Q: What does the study of adsorption in HSE06 (starting from r2SCAN's structures) give for the (0 0 1) face of Ag<sub>4</sub>Ti<sub>5</sub> in P4/nmm (remark: on one of two sides that nearly tie)?
A: The Cl adsorption energy (HSE06) is -1.10 eV.

Task: estimate the the study of adsorption in HSE06 (starting from r2SCAN's structures) result for the (1 0 0) face of Ni<sub>4</sub>B<sub>2</sub>P in Pnma.
Answer: Cl adsorption energy (HSE06) -2.06 eV, HSE06 adsorption energy of OH -0.79 eV and HSE06 adsorption energy of Cl relative to that of OH -1.27 eV